Calculated properties

When Cu2PdZn2 (space group Immm) is calculated with r²SCAN, the states at the Fermi level per eV per atom of its element (Pd 4d) is 0.34, the states at the Fermi level per eV per atom of its element (Cu 3d) is 0.096 and the states at the Fermi level per eV per atom of its element (Zn 3d) is 0.007.

When Ba3Sr2Ca2In4 (space group P-3m1) is calculated with r²SCAN, the states at the Fermi level per eV per atom of its element (Ba 5d) is 0.31, the states at the Fermi level per eV per atom of its element (Sr 4d) is 0.30, the states at the Fermi level per eV per atom of its element (Ca 3d) is 0.19, the states at the Fermi level per eV per atom of its element (In 5s) is 0.023 and the states at the Fermi level per eV per atom of its element (In 5p) is 0.50.